Simulation summary

* wurtzite gallium nitride, N antisite on the Ga site, charge -2, spin 1, about C1 symmetry, nucleus: Ga with 4 N at 1.91 to 1.95 Å, 4.51 Å from the atom with the most spin: r2SCAN on HSE06 geometries (remark: the state is in doubt; the ground state is unsure) e²qQ/h for ⁶⁹Ga 8.10 MHz, net unpaired spin inside the atomic Voronoi polyhedron 0.003 electrons
* β-gallium(III) oxide, S–Zn defect pair (S<sub>O</sub>–Zn<sub>Ga</sub>), charge 0, spin 1/2, on the Ga site with 4 O at a mean 1.84 Å and the O site with 3 Ga at a mean 1.91 Å, about Cs symmetry, nucleus: Ga with 5 O at 1.94 to 2.12 Å and 1 S at 2.32 Å, 2.32 Å from the atom with the most spin, mean of 2 alike: HSE06 (remark: this charge is never the stable one; the sign means little, as η is near 1) e²qQ/h for ⁶⁹Ga -9.40 MHz, quadrupolar asymmetry parameter η<sub>Q</sub> 0.98